Simulation summary

r2SCAN+rVV10 gives ordered Zn0.75Cd0.25S0.25Se0.25Te0.5 (space group Pmm2) (remark: doubtful: it includes the strain energy of another functional's geometry) an energy of mixing from Cd4SSeTe2 and Zn4SSeTe2 in the Pmm2 structure of 7.819 meV/atom.